First-principles data

At the rev-vdW-DF2 level, TiW3S7Te (P3m1) shows a density of electronic states g(E) within roughly 0.4 eV on either side of the Fermi level of 0.178 states/eV per atom.
According to PBEsol, MoBe3N3 (Cmcm) has a density of electronic states g(E) within roughly 0.4 eV on either side of the Fermi level of 0.264 states/eV per atom.